Calculated properties

SOGGA gives Ta₂Co₃Al₃ (P4̄m2) a mean density of states in a window of roughly ±0.4 eV centred on EF of 1.008 states/eV per atom, a spin polarization ratio near the Fermi energy of -6.32 % and a max. atomic spin moment ms of 0.562 μB.